Calculated properties

Q: What does HSE06 ΔSCF on r²SCAN+rVV10 geometries give for a surface In atom (bonded to 3 P, and to N of the adsorbate; 0.4 Å below the adsorbate-free surface's top heavy atom) beside the adsorbed product of the step Ti(NMe2)4 → Ti(NMe2)3* + NMe2* on clean (110)-oriented InP surface (surface coverage 0.68 nm⁻²) (remark: its lab check passed, but had no case like this; the product may have lower forms)?
A: The In 3d5/2 core-level shift with respect to the substrate line is -0.01 eV.